When lead substituting for bismuth in bismoclite (bismuth oxychloride) is calculated with r²SCAN+rVV10 with HSE06 band edges, the transition level ε(0/+) measured from the VBM is 0.79 eV, the transition level ε(0/+) measured down from the CBM is 2.79 eV, the transition level ε(-/0) measured from the VBM is 0.93 eV and the transition level ε(-/0) measured down from the CBM is 2.65 eV.
We ran DFT (r2SCAN) on a pair made of gallium substituting for aluminum and magnesium substituting for aluminum in theta-alumina and found that its transition level ε(-/0) measured from the VBM is 0.24 eV.